Simulation summary

r2SCAN+rVV10 predicts that the reaction HCl(g) → Cl(surface) + 1/2 H2(g) on clean Rh(111) surface after uptake of 5.4 Cl atoms/nm² (simulation cell with a 0.75 nm² cross-section parallel to the surface) (remark: this method missed its lab check; r2SCAN+rVV10's magnetism here may be an artefact) has a mean reaction energy (from zero up to this coverage) of -1.43 eV.

r2SCAN+rVV10 predicts that the reaction HBr(g) → HBr(surface, split or whole) on initially bare (110)-oriented rutile SnO$_2$ after a surface uptake of 0.8 × 10¹⁴ HBr/cm² (simulation cell with a 1.29 nm² cross-section parallel to the surface) (remark: not checked against measurements; sensitive to the slab's thickness) has a mean reaction energy (from zero up to this coverage) of -2.61 eV.

rev-vdW-DF2//r2SCAN+rVV10 gives the reaction HCl(g) → HCl(surface, split or whole) on Si(111)-(2×2) with adatoms and rest atoms and 7.8 HCl nm⁻² adsorbed on the initially clean surface (simulation cell with a 1.53 nm² cross-section parallel to the surface) (remark: r2SCAN+rVV10 missed its lab check on metals; a rebuilt layer, which a real surface needn't reach) a mean reaction energy (from zero up to this coverage) of -1.71 eV and a mean reaction energy (from 5.9 per nm² up to this coverage) of -0.42 eV.

rev-vdW-DF2//r2SCAN+rVV10 predicts that the reaction HI(g) → I(surface) + 1/2 H2(g) on initially bare Nb(110), after adsorbing 9.8 I per nm² (0.92 nm² cell) (remark: r2SCAN+rVV10 missed its lab check; a rebuilt layer, which a real surface needn't reach) has a mean reaction energy (from zero up to this coverage) of -1.95 eV.

RPBE//r2SCAN+rVV10 gives the reaction O(g) → O(surface) on initially unpassivated InP(110) with oxygen adsorbed to an areal density of 12.2 atoms/nm² (simulation cell with a 1.47 nm² cross-section parallel to the surface) (remark: r2SCAN+rVV10 missed its lab check on metals; a rebuilt layer, which a real surface needn't reach) a mean reaction energy (from zero up to this coverage) of -5.50 eV.

rev-vdW-DF2//r2SCAN+rVV10 predicts that the reaction N(surface) + 3 HF(g) → 3 F(surface) + NH3(g) on ZrN(100) from a bare start, with 2.4 N per nm² substituted, each by 3 F (simulation cell with a 0.84 nm² cross-section parallel to the surface) (remark: not checked against measurements) has a mean reaction energy (from zero up to this coverage) of -4.03 eV and a mean reaction energy (from 1.2 per nm² up to this coverage) of -4.06 eV.

HSE06//r2SCAN+rVV10 predicts that the reaction H(surface) + HCl(g) → Cl(surface) + H2(g) on Ge(111), with one H on each top Ge atom, after replacing 2.4 H per nm² by Cl (1.25 nm² cell) (remark: r2SCAN+rVV10 missed its lab check on metals) has a mean reaction energy (from zero up to this coverage) of -0.53 eV and a mean reaction energy (from 0.8 per nm² up to this coverage) of -0.52 eV.

HSE06//r2SCAN+rVV10 gives the reaction NH2(surface) + 1/2 F2(g) → F(surface) + 1/2 N2(g) + H2(g) on reconstructed (101) surface of α-cristobalite SiO$_2$ with NH$_2$, in which 1.2 NH$_2$ per nm² have been replaced by F (simulation cell with a 1.63 nm² cross-section parallel to the surface) (remark: not checked against measurements; the surface is metastable, as it has a lower form) a mean reaction energy (from zero up to this coverage) of -2.67 eV.

RPBE//r2SCAN+rVV10 predicts that the reaction NH2(surface) + HBr(g) → Br(surface) + NH3(g) on a-Si$_3$N$_4$ with mixed NH$_2$/NH termination (restructured, 1.7 NH$_2$ groups/nm² exchanged for Br) (simulation cell with a 1.16 nm² cross-section parallel to the surface) (remark: not checked against measurements; its edge-sharing tetrahedra may be unusually reactive; one patch of a glass that a learned potential made; the starting surface has a lower form) has a mean reaction energy (from 0.9 per nm² up to this coverage) of -0.30 eV.

HSE06//r2SCAN+rVV10 gives the reaction H(surface) + 1/2 I2(g) → I(surface) + 1/2 H2(g) on 4H-SiC(000-1), with one H on each top C atom, after replacing 3.1 H per nm² by I (0.98 nm² cell) (remark: r2SCAN+rVV10 missed its lab check on metals; on the hexagonally stacked one of this polytype's two terraces) a mean reaction energy (from zero up to this coverage) of 0.56 eV.

(RPA+rSE)@PBEsol//r2SCAN+rVV10 gives the reaction HF(g) → HF(surface, split or whole) on initially clean (1$\bar{1}$02) facet of α-phase Al$_2$O$_3$ with HF adsorbed to a surface density of 1.6 × 10¹⁴ molecules/cm² (simulation cell with a 1.22 nm² cross-section parallel to the surface) (remark: not checked against measurements) a mean reaction energy (from zero up to this coverage) of -2.22 eV.

RPBE//r2SCAN+rVV10 predicts that the reaction NH3(g) → N(surface) + 3/2 H2(g) on clean Ag(111) surface after uptake of 6.9 N atoms/nm² (simulation cell with a 0.86 nm² cross-section parallel to the surface) (remark: r2SCAN+rVV10 missed its lab check; a rebuilt layer, which a real surface needn't reach) has a mean reaction energy (from zero up to this coverage) of 3.77 eV.

RPBE//r2SCAN+rVV10 predicts that the reaction HF(g) → HF(surface, split or whole) on fluorinated bixbyite Y$_2$O$_3$(111) slab with 3.1 F_bridge per nm² plus 0.5 adsorbed HF per nm² (simulation cell with a 1.94 nm² cross-section parallel to the surface) (remark: not checked against measurements) has a mean reaction energy (from zero up to this coverage) of -1.47 eV.

rev-vdW-DF2//r2SCAN+rVV10 predicts that the reaction HF(g) → HF(surface, split or whole) on GaN(0001), with three F for every four top Ga atoms, after adsorbing 5.7 HF per nm² (1.05 nm² cell) (remark: not checked against measurements; a rebuilt layer, which a real surface needn't reach; the polar slab has an unscreened field) has a mean reaction energy (from zero up to this coverage) of -1.23 eV and a mean reaction energy (from 3.8 per nm² up to this coverage) of -0.90 eV.

rev-vdW-DF2//r2SCAN+rVV10 gives the reaction 1/2 F2(g) → F(surface) on clean W(100) surface after uptake of 10.0 F atoms/nm² (simulation cell with a 0.80 nm² cross-section parallel to the surface) (remark: r2SCAN+rVV10 missed its lab check; r2SCAN+rVV10's magnetism here may be an artefact) a mean reaction energy (from zero up to this coverage) of -4.48 eV and a mean reaction energy (from 7.5 per nm² up to this coverage) of -4.39 eV.

HSE06//r2SCAN+rVV10 predicts that the reaction H(surface) + 1/2 F2(g) → F(surface) + 1/2 H2(g) on diamond(100)-(2×1), with one H on each dimer atom, after replacing 4.0 H per nm² by F (simulation cell with a 1.01 nm² cross-section parallel to the surface) (remark: r2SCAN+rVV10 missed its lab check on metals) has a mean reaction energy (from zero up to this coverage) of -2.05 eV.

rev-vdW-DF2//r2SCAN+rVV10 gives the reaction HBr(g) → Br(surface) + 1/2 H2(g) on initially bare Mo(100), after adsorbing 15.2 Br per nm² (0.79 nm² cell) (remark: r2SCAN+rVV10 missed its lab check; a rebuilt layer, which a real surface needn't reach; r2SCAN+rVV10's magnetism here may be an artefact) a mean reaction energy (from zero up to this coverage) of -1.33 eV.

RPBE//r2SCAN+rVV10 gives the reaction HCl(g) → Cl(surface) + 1/2 H2(g) on clean Ir(100) surface after uptake of 20.4 Cl atoms/nm² (simulation cell with a 1.18 nm² cross-section parallel to the surface) (remark: r2SCAN+rVV10 missed its lab check; a rebuilt layer, which a real surface needn't reach; r2SCAN+rVV10's magnetism here may be an artefact) a mean reaction energy (from zero up to this coverage) of 0.27 eV.